We ran r2SCAN molecular dynamics on the recoil ejection of Si from the surface of (111)-oriented Si slab with each top Si atom singly terminated by F (Si given 13.01 eV along the outward surface normal, 4 Si-Si bonds to the rest of the surface, Δz = 2.36 Å below the highest atom, 1.15 nm² cell, 0 K, single run) and found that its elevation of Si relative to its starting height at an elapsed time of 54.51 fs is 3.56 Å, its elevation of Si relative to its starting height at an elapsed time of 66.34 fs is 4.00 Å, its elevation of Si relative to its starting height at an elapsed time of 84.5 fs is 4.52 Å and its elevation of Si relative to its starting height at an elapsed time of 110.65 fs is 5.00 Å.